Calculated properties

Q: What does PBEsol give for a neutral Li vacancy in Li4SrSe2I2 (P4/mmm) (36-atom cell)?
A: The total magnetic moment per cell is 1 Bohr magnetons and the largest on-site spin moment is 0.192 Bohr magnetons.

Task: estimate the PBE result for Ti (P6/mmm).
Answer: density of states within about 0.2 eV of the Fermi energy 0.977 states/eV per atom and ⟨vF⟩ 2.144 10⁵ m/s